Compound, System, Functional, Remark, Transition-state energy relative to the separated reactants [eV]
amorphous HfO2 with 6.7 OH per nm², "reaction [C6H6N]* + ZrCl4 → Cl* + [C6H6N]ZrCl3 at a full inhibitor layer of aniline (bound by aniline + OH* → C6H6N* + H2O; 4.2 per nm²), less one molecule per cell,, 1.19 nm² cell", ωB97M-V//r²SCAN+rVV10, "not checked against measurements; from a constrained structure, not a true saddle; one patch of a glass that a learned potential made; the constraint may raise the top; the products lie above the transition state", -0.57